Calculated properties

Compound & Space group & Case & Functional & Remark & Vacuum work function [eV] \\
\hline
Y6Pt13Ga4 & Im-3m & (211) surface, ending in half a plane of Pt over Pt & r²SCAN & - & 3.67 \\
LaScGa2Al2 & P-3m1 & (10-11) surface, ending in Ga over Al & r²SCAN & - & 4.00 \\
B2 YZn & No. 221 & (111) surface, terminated by a half layer of Zn, with Y beneath & r²SCAN & - & 3.21 \\
CaCu2F9 & P321 & (01-11) surface, ending in half a plane of F over F and F & r²SCAN & The work function lies outside the usual range, so it may be wrong; The electron affinity lies outside the usual range, so it may be wrong & 9.11 \\
PuS & No. 166 & (10-11) surface, Pu-terminated, with S beneath & r²SCAN & - & 3.26 \\
CaAgBi & No. 186 & (0001) surface, Ag-terminated, with Bi beneath & r²SCAN+rVV10 & - & 4.88 \\
BaPt3 & No. 166 & (10-14) surface, Pt-terminated, with BaPt beneath & r²SCAN & - & 3.90 \\
filled skutterudite PrFe4Sb12 & - & (100) surface, terminated by 4 Sb, with 4 Fe beneath & r²SCAN & - & 4.68 \\